DFT results

Formula	Symmetry	Case	Method	Remark	Result
reduced-density amorphous InGaZnO4 (ρ = 5.24 g cm⁻³)	-	O atom (bonded to 2 Ga and 2 Zn; to 2 Ga and 1 Zn without the defect; 2.90 Å from the defect) at an O vacancy (charge +2; the missing O was bonded to 1 In, 1 Ga and 1 Zn; nearest metals In at 1.8 Å, Zn at 2.1 Å, Ga at 2.5 Å, Zn at 2.8 Å and Zn at 3.1 Å)	r²SCAN	such values missed their lab check; a learned potential made the glass; includes a lasting rearrangement of the glass	quadrupole coupling C_Q of ¹⁷O -2.78 MHz; field-gradient asymmetry η 0.38
a-SiO2 (4.1 OH/nm²)	-	Si atom (in H3OSi; bonded to 2 H and O, and to O of the surface) of the adsorbed product of the step O-SiH2I* + H2O → O-SiH2(OH)* + HI (earlier: SiH2I2 binds at O-H and loses I as HI), coverage 0.69 × 10¹⁴ cm⁻²	HSE06 ΔSCF on r²SCAN+rVV10 geometries	not checked against measurements; one small patch, and a learned potential made the glass; the surface is metastable, as it has a lower form; the product may have lower forms	core-level Si 2p3/2 binding-energy shift (relative to Si bonded to 2 H and 2 I in gaseous SiH2I2) -0.14 eV
reaction Ir(acac)(CO)2(g) + 5/2 H2(g) → Ir(s) + 4 CO(g) + 3 CH4(g)	-	acac: acetylacetonate	CCSD(T) with measured sublimation enthalpies	-	reaction enthalpy at 298 K 0.03 eV
gas-phase reaction RhCl(PF3)2 → RhCl(PF3) + PF3	-	-	r²SCAN-D4//PBE0-D3(BJ)	not checked against measurements; spin-orbit coupling is treated only roughly; a ground state's spin is unsure	bond dissociation enthalpy at 298 K 225.5 kJ/mol
isolated Cd atom on suspended pristine single-layer h-BN	-	-	rev-vdW-DF2 on r²SCAN+rVV10 geometries	not checked against measurements	barrier to pass through the sheet from where it lands 10.48 eV
amorphous Al2O3 with 7.2 OH per nm²	-	C atom (bonded to 2 H, C and Al; C-C 1.54 Å, C-Al 1.99 Å; one of 2 alike) of intact adsorbed AlEt3, coverage 0.90 per nm²	PBEsol ΔSCF on r²SCAN+rVV10 geometries	its lab check passed, but had no case like this; one small patch, and a learned potential made the glass; the surface is metastable, as it has a lower form	core-level C 1s binding energy (from the vacuum level of the adsorbate-free surface, calibrated to one measured line) 287.94 eV
the reaction SiCl2F* → SiClF* + Cl* on Si-terminated CoSi2(111)	-	-	harmonic transition-state theory on r²SCAN+rVV10//rev-vdW-DF2	the same calculation in rev-vdW-DF2 missed its lab check on barriers	log10 of the forward rate constant in s⁻¹ (200 °C) 9.6; log10 of the forward rate constant in s⁻¹ (300 °C) 10.1; log10 of the forward rate constant in s⁻¹ (400 °C) 10.5; log10 of the backward rate constant in s⁻¹ (300 °C, per site at unit coverages) 10.2
molybdenum disilicide	I4/mmm	freestanding 1.81 nm (110) film, slab of 8 atomic layers, ordered N adlayer (5.6 atoms/nm²) on the top surface	r²SCAN	not checked against measurements	adsorption energy per N atom (against ½ N2, negative if bound, without zero-point energy) -0.62 eV
one CO molecule on free-standing pristine graphene	-	in the van der Waals well	r²SCAN+rVV10	-	distance of its centre of mass from the sheet's mid-plane 3.17 Å; angle between the line from the molecule's O to its C and the normal that points away from the sheet 91 degrees; Bader charge of the molecule -0.01 e; shortest distance from the molecule's C to the sheet's C 3.23 Å; shortest distance from the molecule's O to the sheet's C 3.36 Å; O-C bond length in the molecule 1.136 Å
O_i in the W(110)-electrode/amorphous HfO2/W(110)-electrode stack with 6.2 nm⁻² of excess O	-	interface 2, 1.4 Å from the electrode's surface plane, 8.8×10¹³ /cm²	HSE	one site in one model; only its sign was checked against measurements	shift of the electron barrier (positive if the effective work function rises) 0.02 eV
migration of one CH3CH(CH2)CH3 group from surface-bound Al(CH3CH(CH2)CH3)3F to surface-bound RuF4 to produce Al(CH3CH(CH2)CH3)2F* and Ru(CH3CH(CH2)CH3)F4* on the Al-terminated RuAl(100) slab	-	-	RPBE//rev-vdW-DF2	this method puts whole depositions too far uphill	reaction energy (each species adsorbed separately) -0.09 eV
clean (110) surface of tungsten	-	reaction [C6H4N3]H* + HfCp(NMe2)3 → [C6H4N3]Hf(C5H5)(NMe2)2* + HNMe2 (HfCp(NMe2)3 = (cyclopentadienyl)tris(dimethylamido)hafnium) at a full inhibitor layer of benzotriazole (bound by benzotriazole → C6H5N3*; 2.0 per nm²), supercell area of 1.48 nm²	rev-vdW-DF2//r²SCAN+rVV10	not checked against measurements; a spectator ligand has slipped on or left its metal; from a constrained structure, not a true saddle	transition-state energy (relative to the separated reactants) 0.19 eV; activation barrier (from the adsorbed state) 1.23 eV
pristine NiSi(010) in the Pnma setting, where b is the smallest lattice parameter	-	butanethiol adsorbed, supercell area of 1.13 nm²	transition-state theory on rev-vdW-DF2//r²SCAN+rVV10	not checked against measurements; the slab has a lower form	Arrhenius activation energy of molecular desorption (250 °C) 1.08 eV; log10 of the rate constant of molecular desorption in s⁻¹ (150 °C) 4.6; log10 of the rate constant of molecular desorption in s⁻¹ (250 °C) 7.1; log10 of the rate constant of molecular desorption in s⁻¹ (350 °C) 8.8; log10 of the rate constant of molecular desorption in s⁻¹ (450 °C) 10.0
CCHCHCHC(C)CC adsorbed on the Mo(321) surface	-	-	rev-vdW-DF2	this method missed its lab check	formation energy (against CH4(g) and H2(g)) 6.86 eV
clean (0001) surface of ruthenium	-	reaction Hf(NMe2)4 → Hf(NMe2)3* + NMe2* (Hf(NMe2)4 = tetrakis(dimethylamido)hafnium) at a full inhibitor layer of methanethiol (bound by MeSH → CH3S* + ½ H2; 6.3 per nm²), 1.57 nm² surface unit cell, gas-phase pressure of 10 Pa	transition-state theory on rev-vdW-DF2//r²SCAN+rVV10	not checked against measurements; an unconfirmed saddle; the inhibitors move aside, over an unknown barrier; with estimated vibrations	log10 of the rate constant of the reaction from the adsorbed state in s⁻¹ (250 °C) -14.0
4-layer stack of InSe in AbbA CaaC AccA CaaC stacking	-	stacking order: bottom → top, anions: uppercase	optB86b-vdW	not checked against measurements	mean electrostatic potential at layer 2's atoms minus layer 1's (from the bottom) 27.0 mV; mean electrostatic potential at layer 3's atoms minus layer 2's (from the bottom) -3.4 mV; mean electrostatic potential at layer 4's atoms minus layer 3's (from the bottom) -18.7 mV